Computed values

Calculations on a surface Co atom (bonded to 9 Co, and to C of the adsorbate; 0.1 Å above the adsorbate-free surface's top heavy atom) beside intact adsorbed Pt(MeCp)Me3 on clean Co(0001) (1.19 nm⁻² coverage) with r2SCAN ΔSCF on r2SCAN+rVV10 geometries (remark: its lab check passed, but had no case like this; at best metastable, as a reacted form is lower; about the mean of a spin-split line) yield a Co 2p3/2 relative binding energy (substrate line set to zero) of -0.10 eV, a Co 2p3/2 CLS in the initial-state approximation, relative to the substrate peak of -0.17 eV and a final-state relaxation term in BE(Co 2p3/2) − BE(substrate Co 2p3/2) of 0.07 eV.